Calculated properties

dissociation of adsorbed CH3CH2OH into adsorbed CH2CH2OH and H on CH2CHCH2-precovered Mo(110) (2.7 CH2CHCH2 per nm²), 1.12 nm² cell
functional: RPBE//rev-vdW-DF2
activation energy of the reverse reaction from the separately adsorbed products: 0.89 eV
coverage-induced shift of the transition-state energy from its clean-surface value, both relative to the gas phase: 0.40 eV

gaseous AlMe(OH), name: hydroxo(methyl)aluminium
functional: binary-encounter-Bethe (BEB) theory on Hartree-Fock orbitals with an ωB97M-V threshold
remark: this method missed its lab check
maximum total electron-impact ionization cross section: 8.00 Å²

baddeleyite (ZrO2), pair made of C replacing O and Cl replacing O, in its lowest form at each charge
functional: HSE06
remark: the supercell may bias an open shell's anisotropy; unreliable, as a carrier is only weakly bound; a charge isn't stable at this strain; not checked against measurements
change in defect formation energy at -2% biaxial strain in the (001) plane for charge state -2, with the Fermi level at the VBM: 980 meV

amorphous ternary oxide containing indium and gallium in a mole ratio of 2 to 1, O atom (bonded to 1 In and 2 Ga; 2.74 Å from the defect) at interstitial H (charge -1; as H on metal; nearest metals Ga at 1.8 Å, In at 1.9 Å, Ga at 2.5 Å, Ga at 2.9 Å and Ga at 3.1 Å)
functional: LAK on r²SCAN geometries
remark: such values missed their lab check; a learned potential made the glass; usually not the lowest form at this charge
¹⁷O C_Q: -4.94 MHz

zinc-blende GaP, migration of the Ag interstitial, path: the lowest for long-range travel, charge +1
functional: HSE06
remark: a rival form or path lies close; not checked against measurements
lowest principal value of the elastic dipole difference, saddle point minus orientation-averaged ground state (positive = expansive): -1.7 eV
middle principal value of the elastic dipole difference between the transition state and the orientational average of the ground state, positive for expansion: 3.4 eV
largest eigenvalue of ΔPij = Pij(saddle) − ⟨Pij(ground state)⟩ averaged over orientations (positive for lattice expansion): 3.4 eV

amorphous oxide with a metal composition of In:Ga:Zn = 10:1:1, In atom (bonded to 6 O at 2.07 to 2.56 Å), defect-free, quenched sample 5
functional: r2SCAN
remark: such values missed their lab check, which had only other elements; a learned potential made the glass
indium-115 quadrupolar coupling C_Q: -198 MHz
asymmetry ηQ of the quadrupole coupling tensor: 0.43

bare Ir(111) surface, band of the bend of OH bonded to two Ir (2 modes per cell) at the reacting site after the step H2O → OH* + H* (H2O dissociates at a bond to H), 1.0 nm² cell
functional: r²SCAN+rVV10
remark: not checked against measurements; the product may have lower forms
integrated IR absorption intensity per cell, polarised along the surface normal: 54 km/mol

antipolar Pbca polymorph of HfO2 containing 6.25% gadolinium in its cation sublattice and 3.12% fluorine in its anion sublattice, stress-free, one quasi-random Hf30Gd2O62F2 cell
functional: r²SCAN+rVV10
remark: not checked against measurements
energy referenced to the polar Pca21 structure: -16.2 meV per formula unit

Pt(111)/wz-AlN(0001)/Pt(111) heterostructure under short-circuit conditions, 8 cation planes thick, fcc Pt strained to fit the film, abrupt single-domain model, with 1/3 N removed and 1/3 O added for each outermost cation at its top interface, polarized away from the top interface
functional: RPBE on r²SCAN+rVV10 geometries
remark: the same calculation in HSE06 missed its lab check; an electrode reconstructed
electron barrier Φe at the interface with negative bound polarization charge: 2.94 eV
Φn (P pointing toward the interface): 3.05 eV
p-type Schottky barrier with polarisation pointing away from the interface: 1.40 eV
hole Schottky barrier height with polarization pointing toward the interface: 1.29 eV

Ta2N (P-31m, trigonal), sulfur trapped by the tantalum vacancy
functional: RPBE on rescaled r²SCAN geometries
remark: not checked against measurements; the lowest interstitial has a host atom off its site, which may take a high barrier to reach; in the undisturbed crystal it would dissolve less, bind to vacancies more strongly and perhaps move faster
log₁₀ cv for 50% S trapping at 100 °C (cv in vacancies per host atom): -38.8
log₁₀ cv for 50% S trapping at 400 °C (cv in vacancies per host atom): -21.9
log₁₀ cv for 50% S trapping at 800 °C (cv in vacancies per host atom): -14.0

Co (Fm-3m, cubic), vacancy-trapped bromine, ferromagnetic, Br next to 12 Co, including the vacancy's formation, Br taken from Br2 gas
functional: RPBE
remark: not checked against measurements
solution energy E_sol excluding zero-point energy: 3.12 eV
zero-point-corrected energy of solution ΔE_sol: 3.13 eV

As2Se3 in the amorphous state, reaction As-As + HF → As-F + H-As of one molecule with one As-As bond, at one 2.52 Å bond picked as typical, with the attacked As bonded to 2 Se and 1 As, and the leaving As to 2 Se and 1 As at angles of 93° and 106° to the bond
functional: PBE0-D3(BJ) on r²SCAN+rVV10 geometries
remark: not checked against measurements; a learned potential made the glass
pre-reactive complex energy relative to the separated reactants (free molecule and empty glass): 0.01 eV

amorphous oxide with a metal composition of In:Ga:Zn = 2:1:3, O atom (neighbours Ga at 1.91 Å (which has 4 O), Zn at 2.00 Å (4 O), Zn at 2.11 Å (4 O), In at 2.17 Å (4 O)), defect-free, quenched sample 3, 1 eV broadening, energy scale calibrated to ZnO's measured peak
functional: r²SCAN with half a core hole
remark: such values missed their lab check; a learned potential made the glass
X-ray absorption onset E_onset at the O K edge (0.25 Mb criterion): 531.91 eV
intensity-weighted mean energy of the O K-edge absorption (528–548 eV): 538.74 eV
1st peak energy in O K-XANES (of 4 peaks): 535.1 eV
photon energy of O K-edge absorption peak 2 of 4: 537.1 eV
photon energy at the 3rd of 4 O K-edge absorption maxima: 539.6 eV
energy position of peak 4 of 4 in the O K-edge X-ray absorption near-edge structure: 546.5 eV

e⁻ + Sb(tBu)Cl2 → SbCl2 + tBu⁺ + 2 e⁻ (gas-phase DI)
functional: ωB97M-V//ωB97X-D3(BJ)
remark: not checked against measurements
thermodynamic threshold energy at 0 K: 8.86 eV

gaseous PdF(hfac)⁺, doublet, cation of: fluoro(hexafluoroacetylacetonato)palladium
functional: ωB97X-D3(BJ)
charge on the Pd atom from Hirshfeld population analysis (HPA): 0.86 e
Hirshfeld charge on the terminal F atom bonded to the central Pd: -0.31 e
Hirshfeld partial charge on the hexafluoroacetylacetonate ligand: 0.45 e
Hirshfeld spin population ρ_spin(Pd): 0.04
Hirshfeld spin on the terminal F bound directly to the central Pd: 0.00
Hirshfeld spin density on the hexafluoroacetylacetonato (hfac) ligand: 0.96

pristine W(110), C atom (bonded to H, 2 C and Co; one of 5 alike) of intact adsorbed CoCp(CO)2, coverage 0.88 per nm²
functional: r²SCAN+rVV10
remark: at best metastable, as a reacted form is lower
bond length d(C-H): 1.08 Å
shortest C–C bond: 1.42 Å
max. C-C bond distance: 1.43 Å
bond length d(C-Co): 2.09 Å
height above the topmost non-hydrogen atom of the adsorbate-free surface: 3.5 Å

Ge4Se3S (P-1, triclinic), Nb replacing Ge, an ordered alloy, on the 2i site with 1 S + 2 Se neighbours at a mean 2.53 Å
functional: DD-RSH-CAM
minimum stable charge state: -1 e

amorphous In-Zn oxide (In:Zn = 1:3), O atom (bonded to 1 In and 3 Zn; 3.37 Å from the defect) at an O vacancy (charge +2; the missing O was bonded to 2 In and 1 Zn; nearest metals In at 2.4 Å, In at 2.4 Å, Zn at 2.7 Å, Zn at 3.0 Å and Zn at 3.4 Å)
functional: HSE06 on r²SCAN geometries
remark: such values missed their lab check; a learned potential made the glass
¹⁷O C_Q: 3.44 MHz

NiAl (Pm-3m, cubic), randomly distributed Mg_Al substitutional defects, 25.0 per 100 lattice sites, or 50% of the Al sites
functional: LDA on PBEsol geometries
Fermi-level DOS per atom: 0.49 states/(eV atom)

zinc-blende GaAs (F-43m), Ir on Ga's site, net spin 2 μB at charge 0 and 3 μB at charge -1
functional: r2SCAN
remark: the spin is unsure; this method missed its lab check
acceptor ionization energy (0/-): 0.71 eV
(0/-) charge transition level below the CBM: 0.25 eV

an O vacancy near the interface of orthorhombic HfO2(100) on amorphous Al2O3, 2.1 Å into the orthorhombic HfO2 from interface 2, at a site bonded to 3 Hf
functional: HSE06
remark: one site in one model; a metastable level; this method missed its lab check; includes rebonding
vertical -1→-2 CTL above the VBM of o-HfO2: 6.11 eV
Franck-Condon relaxation energy in charge state -2 after the vertical transition from -1: 0.98 eV
vertical -2→-1 CTL above the VBM of o-HfO2: 4.21 eV
Franck-Condon relaxation energy in charge state -1 after the vertical transition from -2: 0.92 eV
mass-weighted structural difference between the equilibrium geometries in charge states -1 and -2: 6.4 amu^½ Å

4L GaSe (stacking sequence AbbA CaaC BccB CbbC, from the bottom), sites lettered from the bottom, anions in capitals
functional: HSE06 on r²SCAN+rVV10 geometries
remark: not checked against measurements
ΔV (electrostatic potential averaged over atomic sites, layer 2 − layer 1, counted from the bottom): 24.0 mV
ΔV (electrostatic potential averaged over atomic sites, layer 3 − layer 2, counted from the bottom): 15.6 mV
ΔV (electrostatic potential averaged over atomic sites, layer 4 − layer 3, counted from the bottom): -8.7 mV

reaction of the OH⁻ anion with In(NH2)2(NH3)–NHIn(NH2)2(NH3) (model compound for InN) that cleaves the In–N linkage in water, 3 further explicit waters, etchant at 1 mol/L, hydrolysis
functional: r²SCAN-D4/SMD//B3LYP-D4
remark: this method missed its lab check; the change with temperature is unreliable; the metal has fewer neighbors than in many solids, so may react far more easily than its film; the metal may hold too few waters; ωB97M-V's barriers on metals are below measured ones; forms with a further bridge, which can be much lower, were left out
log10 of the reaction rate per bond in 1/s from the Eyring equation at 80 °C with 1 M etchant: 6.4

the aqueous cleavage of the Al-As bond of Al(OH)2(H2O)-AsH2 (a cluster model of AlAs) by HCl, 3 further explicit waters, etchant at 1 mol/L, its parts already together, direct path with no adduct
functional: PBE0-D3(BJ)/SMD//B3LYP-D4
remark: this method missed its lab check; the metal has fewer neighbors than in many solids, so may react far more easily than its film; the metal may hold too few waters; ωB97M-V's barriers on metals are below measured ones
Gibbs free energy barrier at 25 °C (largest rise from the reactants or any preceding minimum, including off-path minima): 44.5 kJ mol⁻¹
log10 of the Eyring rate constant per bond (s⁻¹) at 25 °C and 1 M preassociated etchant: 5.0